PBEsol predicts that silver substituting for gold in cubic AuCu4La (F-43m) (1/4 substitution) has a density of states within about 0.4 eV of the Fermi energy of 0.456 states/eV per atom.